Calculated properties

| Crystal | Space group | Case | Theory | Remark | Result |
|---|---|---|---|---|---|
| samarium cobalt germanide (SmCoGe) | Pnma | (100) slab, slab thickness = 10.9 Å | PBEsol | - | work function 4.35 eV |
| ThNCl (thorium nitride chloride) | P4/nmm | Se atom occupying a Cl lattice site, 1-in-16 replacement | r2SCAN+D4 | - | cell spin magnetic moment 1 μ_B; highest spin magnetic moment among all atomic sites 0.172 μ_B |
| Mg2Ir3Sb | P-3m1 | - | SevenNet-0 (machine-learned potential) | - | B_0 178 GPa |
| Mg5Rh2Pt intermetallic | Pbam | neutral Mg-site vacancy (13-fold site), 32-site supercell | HISS | - | density of states within about 0.4 eV of the Fermi energy 0.261 states/eV per atom |
| Sc2IrNi3 intermetallic | R-3m | La atom occupying a Sc lattice site, 1-in-8 replacement | PBEsol | - | density of states within about 0.4 eV of the Fermi energy 0.854 states/eV per atom |
| monoclinic wolframite scandium niobate | - | Ta atom occupying a Nb lattice site, 1-in-4 replacement | HSE06 | doubtful: it includes the strain energy of another functional's geometry | substitution energy E_sub -0.72 eV |
| manganese ruthenium cobalt arsenide (Mn3Ru2CoAs3) | Amm2 | - | PBEsol | - | magnetic moment per atom 1.22 Bohr magnetons per atom |
| In3GaS4Te2 | Cm | As atom occupying a S lattice site (site 4 of 4), 1-in-12 replacement | HSE06 | - | density of states within about 0.4 eV of the Fermi energy 0.141 states/eV per atom |
| indium gallium telluride (InGaTe3) | Cc | (010) slab, slab thickness = 6.4 Å | r2SCAN | - | surface energy 0.27 J m⁻² |
| zirconium niobium nitride (Zr4NbN5) | R-3m | neutral N-site vacancy (site 3 of 3), 30-site supercell | PBEsol | - | density of states within about 0.4 eV of the Fermi energy 0.347 states/eV per atom |
| strontium indium oxide (Sr3InO) | Pm-3m | Cd atom occupying an In lattice site, 1-in-8 replacement | AM05 | doubtful: it includes the strain energy of another functional's geometry | substitution energy E_sub 0.86 eV |
| RbLiGeF6 (11-20) | P312 | slab thickness = 5.2 Å | r2SCAN+D3(BJ) | - | surface energy 0.36 J m⁻² |